| crystal | space group | case | functional | remark | result |
|---|---|---|---|---|---|
| Al₇P₄SbAs₂ | P1, triclinic | - | PBEsol | - | incompressibility 77 GPa |
| Mg2Pd3Sb | P-3m1 | (11-20) surface, 4.5 Å film | r2SCAN | - | γ_surf 0.9 J m-2 |
| MgCd3STe3 | P3m1 | (11-20) surface, 4.5 Å film | N12-SX | - | E_vac − E_VBM 6.0 eV |
| Ba2InO3Cl | P4/nmm | (100) surface, 6.3 Å film | r2SCAN | - | E_vac − E_VBM 4.6 eV |
| ScS (scandium sulfide) | P6₃/mmc, hexagonal | (101̄0) slab, 9.2 Å film | rev-vdW-DF2 | - | D(E) averaged from about 0.2 eV below to about 0.2 eV above E_F 0.657 states/eV per atom |
| Mo₂P₃ (molybdenum phosphide) | P6̄m2, hexagonal | neutral native P interstitial (Pᵢ), 35-atom cell | HSE06 | - | D(E) averaged from about 0.4 eV below to about 0.4 eV above E_F 0.278 states/eV per atom |
| V-Ni compound V₂Ni₁₃ | P1̄, triclinic | neutral missing Ni atom (Va_Ni) (site 4 of 7), 30-atom cell, Ni-rich | MACE-MPA-0 (machine-learned potential) | - | E_f 1.7 eV |
| Nb₂O₅ (niobium oxide) | P1̄, triclinic | Ni replacing Nb (Ni_Nb), 1 in 8 | HSE06 | - | calculated HOMO-LUMO energy gap ΔE_HL 0.835 eV; total spin moment per cell 3 μ_B; maximum atom-resolved spin moment 1.295 μ_B |
| CaSn2S5 | Pmmn | sheet, 1 layer | optB88-vdW | - | E_vac − E_VBM 6.5 eV |
| AlPSiS | P3m1 | sheet, 1 layer | HSE06+D3 | doubtful | CBM depth below vacuum 4.1 eV |
| Mg-Zr-Pt compound Mg₃ZrPt₂ | Pmc2₁, orthorhombic | - | optB88-vdW | - | D(E) averaged from about 0.4 eV below to about 0.4 eV above E_F 0.511 states/eV per atom |
| Pt₂PdGe₄ (platinum palladium germanide) | R3̄m, rhombohedral | - | r2SCAN | - | calculated E_gap 0.0 eV |